{"formula": "CaHoV2O6", "sg": "Pc, monoclinic", "case": "(010)-oriented surface", "xc": "r²SCAN", "surface energy γ [J/m²]": 1.34}
{"formula": "chalcopyrite BeSiP2", "case": "(100)-oriented surface", "xc": "r²SCAN", "surface energy γ [J/m²]": 1.36}
{"formula": "AlIr2O6", "sg": "P321, trigonal", "case": "(10-11)-oriented surface", "xc": "r²SCAN", "surface energy γ [J/m²]": 1.98}
{"formula": "LiP", "sg": "P21/c", "case": "(101) surface", "xc": "r²SCAN", "surface energy γ [J/m²]": 0.36}